According to r²SCAN, AuSiAs (space group C2, monoclinic) (at 300 K) has a median mean free path of heat carriers of 180 nm, a median group velocity of heat-carrying phonons of 2.1 km/s and a median phonon lifetime (heat-carrying modes) of 82 ps.
At the r²SCAN+U level, CsCrC₂O₆ (space group R3̄, rhombohedral) (at 600 K) shows a lattice contribution to the thermal conductivity parallel to a of 2.2 W/mK, a κ_lat (b axis) of 2.2 W/mK and a lattice thermal conductivity along [001] of 0.81 W/mK.
According to r²SCAN, AlMgB₁₄ (space group Imma, orthorhombic) (at 600 K) (remark: metallic, and in good metals electrons carry most of the heat; the lattice part leaves out scattering by electrons, so may be too high) has a κ_L ∥ a (within one 100 nm grain) of 6.6 W/mK, a κ_L along b in a single 100 nm grain of 4.2 W/mK and a lattice thermal conductivity along the c axis within a single 100 nm grain of 5.4 W/mK.
According to HSE06 with spin–orbit coupling, free carriers (electrons) in Ba₂P₂TeO₉ (space group P1̄, triclinic) has a highest power factor normalised by the relaxation time at 300 K of 6.8 ×10¹⁰ W/(m K² s), a highest power factor normalised by the relaxation time at 600 K of 12 ×10¹⁰ W/(m K² s) and a highest power factor normalised by the relaxation time at 900 K of 13 ×10¹⁰ W/(m K² s).